Compound, Case, Theory, Electron affinity [eV]
InCl, "sheet, on the lattice of InBr", HSE06@PBE, 2.4